Computed values

Bi atom dissolved interstitially in amorphous WSi2, inserted into the largest voids, then relaxed, average over sites; r²SCAN (remark: this method missed its lab check; a learned potential made the glass; other atoms move most in some hops; a lower path may be missing; single hops understate the barrier to diffusion); barrier of the easiest single hop: 1.42 eV; solution energy at the easiest hop's saddle (against bulk Bi): 4.03 eV
Pd atom dissolved interstitially in amorphous Ni55W45, inserted into the largest voids, then relaxed, average over sites; RPBE on r2SCAN geometries (remark: the same calculation in r2SCAN missed its lab check; a learned potential made the glass; other atoms move most in some hops; single hops understate the barrier to diffusion); barrier of the easiest single hop: 2.11 eV
Ti atom dissolved interstitially in amorphous Ti38B25N37, inserted into the largest voids, then relaxed, average over sites; RPBE on r2SCAN geometries (remark: the same calculation in r2SCAN missed its lab check; a learned potential made the glass; other atoms move most in some hops; the glass settled further at some sites; single hops understate the barrier to diffusion); barrier of the easiest single hop: 2.10 eV; solution energy at the easiest hop's saddle (against bulk Ti): 0.69 eV
K atom dissolved interstitially in amorphous Ta50C25N25, inserted into the largest voids, then relaxed, average over sites; PBEsol on r2SCAN geometries (remark: the same calculation in r2SCAN missed its lab check; a learned potential made the glass; other atoms move most in some hops; single hops understate the barrier to diffusion); barrier of the easiest single hop: 2.40 eV; solution energy at the easiest hop's saddle (against bulk K): 5.49 eV